Calculated properties

Crystal; Space group; System; Theory; Remark; Result
β-Ga2O3; C2/m, No. 12; Ga-site vacancy, charge +2, spin 3/2, on the Ga site with 4 O at a mean 1.84 Å, about C1 symmetry, nucleus: Ga with 6 O at 1.85 to 2.22 Å, part of the defect, 3.5 Å from the atom with the most spin; PBEsol on HSE06 geometries; "a lower, rearranged state exists; the state is in doubt; the ground state is unsure; the isotropic part lacks core polarization"; "⁶⁹Ga isotropic hyperfine coupling -27.9 MHz; ⁶⁹Ga anisotropic hyperfine parameter b (A∥ = a + 2b) -0.26 MHz"
Σ33 (714)[11-2] symmetric tilt grain boundary in fcc Ir; -; -; r2SCAN; -; shortest Ir–Ir interatomic distance 2.39 Å